Computed values

interstitial O at the (112)[1-10] symmetric tilt grain boundary in C11b WSi2, most stable interstitial site, one solute atom per 0.82 nm² by r2SCAN (remark: not checked against measurements) → segregation energy from an interstitial site in bulk WSi2 (negative if bound) -2.02 eV